## SrCaLa2Pt (P4/mmm)
DFT-r2SCAN results
DOS(EF): 1.00 per eV per atom

## LiCe2HfS5 (Cmc2_1)
DFT-r2SCAN results
DOS(EF): 0.44 per eV per atom

## TlNiUS3 (Cmcm)
DFT-r2SCAN results
DOS(EF): 0.27 per eV per atom

## TiMn (Pm-3m)
DFT-r2SCAN results
DOS(EF): 0.87 per eV per atom

## rhombohedral AgSbTe2
r2SCAN+rVV10 results
DOS(EF): 0.25 per eV per atom

## AuGaAl (P42/mmc)
DFT-r2SCAN results
DOS(EF): 0.29 per eV per atom

## TaZn2Ga4 (I4/mmm)
DFT-r2SCAN results
DOS(EF): 0.34 per eV per atom

## AgSn4Se5 (I4/m)
r2SCAN+rVV10 results
DOS(EF): 0.29 per eV per atom

## La5Ru3In2 (I2_13)
DFT-r2SCAN results
DOS(EF): 0.77 per eV per atom

## Sc6Te3Se2S (C2/m)
DFT-r2SCAN results
DOS(EF): 0.13 per eV per atom

## CrNi2Ir (I-4m2)
DFT-r2SCAN results
DOS(EF): 0.79 per eV per atom

## Mg3ZrPt4 (P4/mmm)
DFT-r2SCAN results
DOS(EF): 0.33 per eV per atom

## HfZrTiPd4As4 (Pm)
DFT-r2SCAN results
DOS(EF): 0.10 per eV per atom

## Ti3TaW (C2/m)
DFT-r2SCAN results
DOS(EF): 1.19 per eV per atom

## MgZrPdAu (F-43m)
DFT-r2SCAN results
DOS(EF): 0.60 per eV per atom

## Hg3Ga4I4 (C2/m)
r2SCAN+rVV10 results
DOS(EF): 0.025 per eV per atom

## quadruple perovskite BiMn7O12 (C2/m)
r2SCAN+U results
DOS(EF): 0.13 per eV per atom

## Y2Cu3AlGe4 (P-4m2)
DFT-r2SCAN results
DOS(EF): 0.11 per eV per atom

## Fe2Ni6Ge (C2/m)
DFT-r2SCAN results
DOS(EF): 0.73 per eV per atom

## BiCuSe3 (C2/m)
r2SCAN+rVV10 results
DOS(EF): 0.31 per eV per atom

## Cu2AuIn4 (R-3m)
DFT-r2SCAN results
DOS(EF): 0.33 per eV per atom

## AgTeSe (R3m)
r2SCAN+rVV10 results
DOS(EF): 0.45 per eV per atom

## Ba3Cu9Zn2 (Immm)
DFT-r2SCAN results
DOS(EF): 0.37 per eV per atom

## Mg4GaSn (C2/m)
DFT-r2SCAN results
DOS(EF): 0.40 per eV per atom

## Y2Ag15Zn2 (R-3m)
DFT-r2SCAN results
DOS(EF): 0.47 per eV per atom

## Mg2Ga4Al (I4/mmm)
DFT-r2SCAN results
DOS(EF): 0.24 per eV per atom

## KRhNpSe3 (P2_1/m)
r2SCAN+rVV10 results
DOS(EF): 0.34 per eV per atom

## ZrTiAsP (P-6m2)
DFT-r2SCAN results
DOS(EF): 0.33 per eV per atom

## Sr3FeGe2O9 (P-3m1)
r2SCAN+U results
DOS(EF): 0.19 per eV per atom

## Y3Te2S (I4/mmm)
r2SCAN+rVV10 results
DOS(EF): 0.39 per eV per atom

## La7Sb (Fm-3m)
DFT-r2SCAN results
DOS(EF): 0.97 per eV per atom

## LaIr2SnGe (P4/nmm)
DFT-r2SCAN results
DOS(EF): 0.59 per eV per atom